Computed values

PBE predicts that wurtzite BeS [P6<sub>3</sub>mc] has a shear modulus (Hill average) of 64.62 GPa, a Young's modulus (Hill average) of 157.4 GPa, an elastic constant C11 of 185.6 GPa, an elastic constant C12 of 53.80 GPa and an elastic constant C13 of 36.47 GPa.
PET-OMat-S (machine-learned potential) gives TaVMoSi<sub>6</sub> [P2] (+1.2% biaxial strain in the (001) plane) an energy relative to the unstrained cell of 5.306 meV/atom and a mean in-plane stress, positive in tension of 5.078 GPa.
HSE06@PBE predicts that cubic LaAlO3 [Pm-3m] (+1% biaxial strain in the (001) plane) has a computed smallest direct gap of 5.168 eV. Experiment gives unstrained LaAlO3 (perovskite, R-3c) a band gap of 5.6 eV.
PBEsol gives PbSnO3 [P4mm] a density of 9.034 g/cm³, a mean distance to the nearest neighbour of 2.137 Å, a lattice constant a of 4.078 Å and a mean distance from the Sn site to its 5 nearest neighbours of 2.045 Å. In experiments on PbSnO3 (phase not stated), the density is 8.1 g/cm³.
PBEsol predicts that CoAuRuAl [Pmmm] (at 9 GPa) has a lattice constant a of 3.964 Å, a lattice constant b of 3.299 Å, a lattice constant c of 3.984 Å, a density of 12.24 g/cm³, a mean distance to the nearest neighbour of 2.579 Å and a mean distance from the Co site to its 12 nearest neighbours of 2.658 Å.
PBE+D3(BJ) gives ordered W<sub>0.5</sub>Mo<sub>0.5</sub>S<sub>2</sub> [R3m] (+1.2% biaxial strain in the (0001) plane) a hole mass (harmonic mean over directions) of 0.603 m_e, an energy relative to the unstrained cell of 4.326 meV/atom and a mean in-plane stress, positive in tension of 3.409 GPa.
PBE gives In2GaAlO6 [P-6m2] (-0.5% biaxial strain in the (0001) plane) a lowest optical phonon at the zone centre (negative if imaginary) of 85.67 cm⁻¹ and a mean electronic relative permittivity of 4.263.
PBEsol gives Ga2AlAs3 [Cc] an energy of formation of -0.35 eV/atom.
r2SCAN predicts that RbScHf<sub>2</sub>O<sub>6</sub> [Amm2] (at 2.5 GPa) has a lattice constant a of 8.116 Å, a lattice constant b of 5.668 Å, a lattice constant c of 5.906 Å, a density of 7.131 g/cm³, a mean distance to the nearest neighbour of 2.087 Å and a shortest distance from Hf to its first shell of neighbours of 2.011 Å.
AM05 gives CaPbP [P-6m2] a density of states within about 0.2 eV of the Fermi level of 0.409 states/eV per atom and a mean Fermi velocity of 6.245 10⁵ m/s.
PBE predicts that NbTi<sub>3</sub>Si<sub>4</sub> [Pmmm] has a density of states within about 0.2 eV of the Fermi level of 0.613 states/eV per atom.
r2SCAN+D3(BJ) predicts that ordered W<sub>0.5</sub>Mo<sub>0.5</sub>S<sub>1.75</sub>Se<sub>0.25</sub> [Pm] (-2.4% biaxial strain in the (001) plane, other dimensions held) has a mean distance to the nearest neighbour of 2.395 Å, a shortest distance from S to its first shell of neighbours of 2.380 Å and a longest distance from S to its first shell of neighbours of 2.394 Å.